Compound, Symmetry, System, Method, Remark, Result
monoclinic ordered Si₂.₅Ge₀.₅Sb₄, "Pm, No. 6", +3% uniaxial strain along [100], PBEsol, doubtful, electronic density of states near the Fermi level (within about 0.4 eV) 0.318 states/eV per atom
tetragonal Ba₂CoSi₂O₇, "P-42₁m, No. 113", +3% shear strain between [110] and [001], rigid-ion Morse (force field), -, elastic strain energy 1.674 meV per atom; τ_shear 1.139 GPa
cubic trilithium antimonide, -, -1.2% biaxial strain in the (111) plane, MACE-MPA-0 (machine-learned potential), -, "elastic strain energy 1.595 meV per atom; average in-plane normal stress (+ tensile, − compressive) -1.232 GPa"
rhombohedral MgSO, "R3m, No. 160", -, CHGNet 0.3.0 (machine-learned potential), -, atomic volume 14.3 Å³/atom
trigonal MgCd₂S₂Se, "P3m1, No. 156", -, PBE, -, atomic volume 26.3 Å³/atom
hexagonal ordered MoAs₀.₅P₀.₅, "P-6m2, No. 187", -, PBEsol, -, "elastic modulus C13 163.6 GPa; elastic modulus C33 459.9 GPa; elastic modulus C44 173.0 GPa; ħω_p (directional average) 5.291 eV; ħω_p,ab 4.923 eV; Drude ħω_p (c-axis component) 5.959 eV"
monoclinic Cd₃SSeTe, "Cm, No. 8", -, PET-OMAD-S (machine-learned potential), -, Hill shear modulus 14.71 GPa; VRH-averaged elastic modulus E 40.15 GPa; Poisson's ratio (Voigt–Reuss–Hill average) 0.365; longitudinal wave velocity of the polycrystalline aggregate 3.530 km/s; aggregate shear-wave velocity VS 1.630 km/s; θD^el 178.4 K
orthorhombic IrMoO₅, "Amm2, No. 38", -2.4% biaxial strain in the (001) plane, PBEsol, -, "electronic density of states near the Fermi level (within about 0.2 eV) 0.262 states/eV per atom; elastic strain energy 29.78 meV per atom; average in-plane normal stress (+ tensile, − compressive) -15.72 GPa"
monoclinic ordered Sc₀.₈In₀.₂N, "C2/m, No. 12", "+2% biaxial strain in the (001) plane, other dimensions held", r2SCAN, -, mean nearest-neighbour distance 2.252 Å; minimum distance from In to its nearest neighbors 2.330 Å; distance from indium to the furthest atom in its first coordination sphere 2.366 Å
monoclinic ordered In₀.₇₅Al₀.₂₅Sb, "Cm, No. 8", -, PET-OMat-S+D3(BJ) (machine-learned potential), -, atomic volume 33.4 Å³/atom
Al2Ga2P3As, Pm, at 0.5 GPa, PBEsol, -, a-axis length 6.382 Å; lattice constant b 3.877 Å; unit cell dimension c 6.710 Å; mass per unit volume 3.612 g cm⁻³; mean nearest-neighbour distance 2.367 Å; minimum distance from Ga to its nearest neighbors 2.360 Å
SnSiS4, C2, -, PBEsol+D3, doubtful: it relaxed to a cell whose proportions differ from the given one's by over 8%, hole conductivity effective mass (directional harmonic mean) 1.216 m_e